Calculated properties

formula & method & remark & segregation energy from the same defect in bulk NiSi (negative if bound) [eV] \\
\hline
diffusion of the pair of substitutional Cl and a vacancy on Ni sites along the (110) twin boundary in MnP-type NiSi & RPBE & not checked against measurements; may depend on the cell's width; the defect's lowest form includes an antisite, and might come apart & -0.95 \\